Compound & Symmetry & Case & Theory & Seebeck coefficient at 600 K (doping 1e+18 per cm³) [μV/K] & Seebeck coefficient at 600 K (doping 1e+19 per cm³) [μV/K] & Seebeck coefficient at 600 K (doping 1e+20 per cm³) [μV/K] & Seebeck coefficient at 600 K (doping 1e+21 per cm³) [μV/K] \\
\hline
platinum lead silicide Pt5PbSi & P4/mmm & free carriers (electrons) & HSE06 + spin-orbit coupling & 1 & 0 & 0 & -8 \\